Compound	Symmetry	Functional	ρ [g/cm³]	Cohesive energy (E_coh) [eV/atom]	DOS at EF [per eV per atom]
Sc6IrAlSn	P-6, hexagonal	r2SCAN meta-GGA	5.09	4.85	0.671